{"formula": "Ca2ScSbO6", "sg": "Fm-3m", "xc": "GW (G₀W₀@r2SCAN)", "theoretical bandgap energy [eV]": 5.98}
{"formula": "Rb5AgO2Te", "sg": "P4/mmm", "xc": "DFT-PBEsol", "theoretical bandgap energy [eV]": 1.30}
{"formula": "GaB4NP4", "sg": "R3m", "xc": "DFT-HSE06", "theoretical bandgap energy [eV]": 0.00}
{"formula": "BaPb2Te3", "sg": "P-3m1", "case": "+1% biaxial strain in the (0001) plane, other dimensions held", "xc": "DFT-PBEsol", "theoretical bandgap energy [eV]": 1.15}